r2SCAN+rVV10 predicts that CdSn2O2Br2 (C2/m) has a volume of 22.5 Å³ per atom.
GGA-PBEsol gives potassium hexafluorobromate(V) (R-3m) a volume of 15.5 Å³ per atom.